DFT results

RPBE//rev-vdW-DF2 predicts that the reaction EtCpH* → (EtCp)* + H* on Si-terminated IrSi(011) (axes b < a < c) (EtCpH: 1-ethylcyclopentadiene) (remark: not checked against measurements) has a reaction energy E_rxn, non-interacting separate adsorbates of 0.21 eV.
transition-state theory with Eckart tunneling on r2SCAN-D4//ωB97X-D3(BJ) predicts that the gas-phase reaction CH3CH2OH + Si(O)(OSiH3)3 → CH2CH2OH + Si(OH)(OSiH3)3 (second reactant: a molecular model of a non-bridging oxygen, which is an Si-O radical; surface modeled: silica) (remark: not checked against measurements; overstated, as the saddle lies below the reactants) has a log10 of the high-pressure-limit rate constant (cm³ molecule⁻¹ s⁻¹) at 100 °C of -11.5, a log10 of the high-pressure-limit rate constant (cm³ molecule⁻¹ s⁻¹) at 200 °C of -12.6, a log10 of the high-pressure-limit rate constant (cm³ molecule⁻¹ s⁻¹) at 300 °C of -13.2 and a log10 of the high-pressure-limit rate constant (cm³ molecule⁻¹ s⁻¹) at 400 °C of -13.6.
RPBE-D3//r2SCAN+rVV10 predicts that [AlMe2(OiPr)]2 adsorbed on α-cristobalite SiO2(101) with 4.9 single silanols per nm² (molecularly adsorbed at 0.61 per nm²) (remark: the same calculation in r2SCAN+rVV10 missed its lab check) has a ΔE_ads (negative means binding) of -0.85 eV.
r2SCAN+rVV10 predicts that a surface Mo atom (bonded to 10 Mo, and to 2 C of the adsorbate; level with the adsorbate-free surface's top heavy atom) beside intact adsorbed W(CO)6 on clean Mo(110) surface (surface concentration Γ = 0.89 nm⁻²) (remark: partly dissociated, with a bond stretched by over 18%) has a shortest Mo–Mo bond of 2.65 Å, a largest bond length d(Mo–Mo) of 3.35 Å, a shortest Mo–C bond length to the adsorbate of 2.06 Å and a Mo-C bond length to adsorbate (max) of 2.60 Å.
PBE0-D3(BJ)//ωB97X-D3(BJ) gives dissociative ionization of gaseous BHF2 into BHF + F⁺ + 2 e⁻ by electron impact (remark: not checked against measurements) a minimum energy thermochemically required for the reaction at 0 K of 24.66 eV.
HSE06 on r2SCAN geometries predicts that a Ga atom (bonded to 4 O at 1.82 to 1.88 Å) in amorphous InGaZnO_x (In/Ga/Zn molar ratio 1/4/1) (defect-free, melt-quenched sample 1) (remark: such values missed their lab check; a learned potential made the glass) has a ⁷¹Ga C_Q of 19.0 MHz.
rev-vdW-DF2 predicts that Ni(CH2CHCH2)Cp adsorbed on Al/Ni-terminated NiAl(110) precovered with 2.1 CH2CHCH2 per nm² (0.94 nm² surface supercell) (remark: this method missed its lab check on clean surfaces) has a formation energy (against Ni(CH2CHCH2)Cp(g)) of -0.71 eV and a change in adsorption energy relative to the clean surface (positive = weaker binding) of -0.11 eV.
PBEsol on r2SCAN geometries gives Ru-site Cd at the energy barrier top for 1/3[-12-10] shear on (10-10) in hexagonal ruthenium (Ru) [P6_3/mmc, hexagonal] (remark: not checked against measurements; the reference site may not be converged) an E_seg at the site nearest the fault plane, negative for binding of -0.715 eV.
r2SCAN-D4/SMD//B3LYP-D4 predicts that Si–Cl bond cleavage by F⁻ in Si(SiH3)3–Cl (a cluster model of halogen-etched silicon) in aqueous solution (no further explicit waters, etchant at 1 mol/L, direct path with no adduct) (remark: this method missed its lab check; with so few waters the separated reactants lie too high, so the etchant seems too reactive) has a free energy of the pre-reaction complex with respect to the isolated reactants at 25 °C of 15.0 kJ mol⁻¹ and a free energy of the product complex with respect to the isolated reactants at 25 °C of -106.8 kJ mol⁻¹.
r2SCAN with semicore states predicts that an O atom (bonded to 4 Zn at 1.92 to 2.02 Å) (the higher in coupling of 2 such) in amorphous indium-zinc oxide (1:5 In:Zn) (defect-free, melt-quenched sample 2) (remark: such values missed their lab check; a learned potential made the glass) has a ¹⁷O quadrupole coupling constant (C_Q) of 1.69 MHz.
r2SCAN predicts that an In atom (bonded to 6 O; 2.61 Å from the defect) at interstitial H (charge -1; as a hydroxyl; nearest metals Ga at 2.6 Å, In at 2.6 Å, In at 2.6 Å, In at 2.7 Å and In at 3.2 Å) in amorphous indium-gallium oxide (1:1 In:Ga) (remark: such values missed their lab check, which had only other elements; a learned potential made the glass; it may ionize in a larger cell; metals trap two of the electrons, and in HSE06 such forms are almost never as stable as charge +1) has a C_Q (e²qQ/h) of ¹¹⁵In of 231 MHz and an electric-field-gradient (EFG) asymmetry η of 0.66.
DD-r2SCAN predicts that interstitial H in HfO2 [Pca21] (net spin 0 μB at charge +1 and 1 μB at charge 0) (remark: one charge is never the lowest (negative U); from an extrapolated curve; such barriers missed their lab check, and real ones can be far lower) has an electron capture barrier E_b (classical, CCD, initial charge state q = +1) of 0.05 eV, a Marcus barrier for electron capture in charge state +1 of 0.06 eV and a classical h⁺ capture barrier (CCD curve crossing, q_initial = 0) of 2.23 eV.
LDA on r2SCAN+rVV10 geometries predicts that Ce in place of Al at the 180° domain wall on (11-20) in wurtzite AlN (the armchair inversion boundary, charge +1, one defect per 107 Å² of wall, wall moving held flat) (remark: not checked against measurements) has a clean-wall barrier for an equal wall area of 1.946 eV.
r2SCAN on r2SCAN+rVV10 geometries predicts that a Br atom (no bond to the surface; accepting 3 H bonds from N) of reacted HBr (split into Br (with no bond to the surface) and H (on N)) on amorphous Si3N4 bearing 4.3 NH2 groups and 4.3 NH groups per square nanometer (surface concentration Γ = 0.86 nm⁻²) (remark: one small patch, and a learned potential made the glass; the surface is metastable, as it has a lower form; other products may be lower) has an atoms-in-molecules (AIM) charge on Br in the ground state of -0.78 e, a final-state Bader charge of Br, including the core-hole charge of 0.04 e and an increase in the adsorbate's Bader electron population with the core hole (an overestimate of the charge transfer) of 0.18.
rev-vdW-DF2 gives the reaction Rh(C2H4)2Cp(g) + 49/2 O3(g) → Rh(s) + 9 CO2(g) + 49/2 O2(g) + 13/2 H2O(g) (remark: this method missed its lab check, putting depositions too far uphill) an electronic energy change of the reaction, ΔE of -84.12 eV, a thermodynamic driving force as ΔG of reaction at 200 °C, each gas at 1 bar of -93.58 eV, a thermodynamic driving force as ΔG of reaction at 300 °C, each gas at 1 bar of -95.66 eV and a thermodynamic driving force as ΔG of reaction at 400 °C, each gas at 1 bar of -97.68 eV.
ωB97M-V/C-PCM//B3LYP-D4 predicts that the aqueous-phase reaction SiH(GeH3)2-SiH3 + HF2⁻ (Si–Si cleavage, SiGe cluster model) (3 additional explicit water molecules, 1 M etchant, associative mechanism) (remark: this method missed its lab check; the change with temperature is unreliable) has a log10 of the pseudo-first-order Eyring rate constant per bond in s⁻¹ at 80 °C and 1 mol/L etchant of -5.6.
PBEsol on rescaled r2SCAN geometries predicts that a self-supporting film (orientation (0001), thickness 2.16 nm) of hexagonal tantalum nitride (TaN) [P-6m2, hexagonal] (15-layer slab, Ta-terminated on both sides) (remark: not checked against measurements) has a formation energy per atom relative to the bulk compound at 0 K (chemical potential of excess atoms taken from tantalum metal) of 0.210 eV/atom and an excess energy normalised by nominal surface area (T = 0 K, extra atoms referred to tantalum metal) of 3.41 J/m².
scalar-relativistic CCSD(T) gives the He–Ge pair (neutral atoms, isolated) (lowest-energy state found, with respect to the isolated atoms) (remark: not checked against measurements) an interatomic potential at 0.3 Å of 537.0 eV, an interatomic potential at 0.35 Å of 369.3 eV, an interatomic potential at 0.4 Å of 265.7 eV, an interatomic potential at 0.45 Å of 198.0 eV, an interatomic potential at 0.5 Å of 150.9 eV and an interatomic potential at 0.6 Å of 90.34 eV.
r2SCAN gives Cl substituting for Si at the (211) twin boundary in C11b WSi2 (substituting on the most compressed Si site, one solute atom per 0.85 nm²) (remark: not checked against measurements) a solute binding energy relative to a substitutional site in bulk WSi2, negative if bound of -0.78 eV.
HSE06 on r2SCAN geometries predicts that an In atom (neighbours O at 2.00, 2.06, 2.17, 2.18 and 2.24 Å; nearest metal Zn at 3.09 Å; 4.73 Å from the defect) at an O vacancy holding two H (charge +1; as H2; the missing O was bonded to 2 In and 1 Ga; nearest metals In at 2.1 Å, Ga at 2.3 Å, In at 3.0 Å, Ga at 3.7 Å and Ga at 3.8 Å) in glassy InGaZnO4 (remark: not checked against measurements; a learned potential made the glass; it may ionize in a larger cell; this method's Ga and In couplings were 30 to 70% too small in two measured radicals; the isotropic part lacks core polarization; this form is never the stable one in HSE06) has an A_iso(¹¹⁵In) of 155 MHz, a smallest-magnitude principal value of the ¹¹⁵In hyperfine tensor of 154 MHz, a principal hyperfine parameter A_ii of ¹¹⁵In (second largest in magnitude) of 155 MHz and a principal ¹¹⁵In hyperfine coupling constant of greatest magnitude of 157 MHz.
LAK on r2SCAN geometries gives an O atom (bonded to 2 In and 1 Ga; 3.58 Å from the defect) at interstitial H (charge -1; as a hydroxyl; nearest metals Ga at 2.4 Å, In at 2.4 Å, Ga at 2.4 Å, In at 2.7 Å and Ga at 2.7 Å) in amorphous indium-gallium oxide (2:1 In:Ga) (remark: such values missed their lab check; a learned potential made the glass; the structure isn't a minimum in HSE06; metals trap two of the electrons, and in HSE06 such forms are almost never as stable as charge +1) a ¹⁷O quadrupole coupling constant (C_Q) of 4.07 MHz.
rev-vdW-DF2 with HSE06 band edges predicts that the As_{Te} defect in zinc telluride (ZnTe) (Δμ_i = 0 for all elements, relative to the elemental phases) (remark: not checked against measurements) has a formation energy for E_F in the middle of the band gap of 0.37 eV and a stable charge state q at midgap E_F of -1 e.
r2SCAN+rVV10 predicts that one H2 molecule on free-standing monolayer h-BN with a single N vacancy (the relaxed defect's two sides differ, and one is called the upper, in its physisorption well on the upper side) (remark: the molecule can also react with the sheet) has a H-H bond length in the molecule of 0.745 Å, a maximum displacement d_max of any atom in the sheet of 0.01 Å and a total spin magnetic moment of 1 Bohr magnetons.
ωB97X-D3(BJ) predicts that gaseous GaH(NH2)2 (name: diamidohydridogallium) has a charge on the Ga atom from Hirshfeld population analysis (HPA) of 0.48 e, a Hirshfeld charge on the terminal H atom bonded to the central Ga of -0.12 e and a Hirshfeld charge per amido ligand of -0.18 e.